Q: What does r²SCAN + dilute-defect thermodynamics give for trinickel silicide (space group Pm3̄m) (off-stoichiometric, +0.2 at.% Ni) (remark: this method missed its lab check on diffusion in compounds; uses lower magnetic states in which it wasn't relaxed)?
A: The Ea = E_f + Em for diffusion by the Si interstitial mechanism at 300 °C, effective value is 5.24 eV.